r2SCAN+D4 predicts that Bi2O3 (P2/c, monoclinic) (orbitals: Bi O) has a Bi p contribution to the monolayer conduction band minimum of 62 %, an O s contribution to the monolayer conduction band minimum of 4 % and an O p contribution to the monolayer conduction band minimum of 13 %.